DFT results

SG4 predicts that a Sr2PdGa10(101) slab (space group I4/mmm, no. 139) (8.6 Å film) has a WF of 3.86 eV.
HSE06 hybrid DFT gives the (001) surface of BaCuGa2 (space group Cmcm) (3.5 Å film) a WF of 3.61 eV.
HSE06 hybrid DFT predicts that the (100) surface of Hf2Ti2BiSb (space group I4mm) (7.9 Å film) has a WF of 3.98 eV.
DFT-LDA gives a sheet of TiSn2TaS8 (space group P2/m) (2 layers) a WF of 6.05 eV.
HSEsol+SOC gives a Sc2IrO6(001) slab (space group P4_2/mnm, no. 136) (18.7 Å film) a WF of 4.40 eV.
GGA-PBEsol gives a Ta3Mo(010) slab (space group P2_1/m, no. 11) (9.2 Å film) a WF of 4.77 eV.
BLYP gives a Sr2AgGa(010) slab (space group Amm2, no. 38) (4.5 Å film) a WF of 0.76 eV.
HSE06 hybrid DFT predicts that an Ag4SnSb(110) slab (space group P4/mmm, no. 123) (5.2 Å film) has a WF of 4.52 eV.
HSE06 hybrid DFT predicts that a Ca8Mg2Rh(001) slab (space group C2/m, no. 12) (6.7 Å film) has a WF of 3.03 eV.
HSEsol predicts that an Ir2MnTe6(010) slab (space group C2/m, no. 12) (7.9 Å film) (remark: doubtful: this k-mesh is coarse for a metal) has a WF of 5.08 eV.
HSE06 hybrid DFT gives a BaMg2PtAu(100) slab (space group I4mm, no. 107) (6.6 Å film) (remark: doubtful) a WF of 3.27 eV.
HSE06 hybrid DFT gives the (100) surface of V5Mo2 (space group C2/m) (9.0 Å film) a WF of 3.85 eV.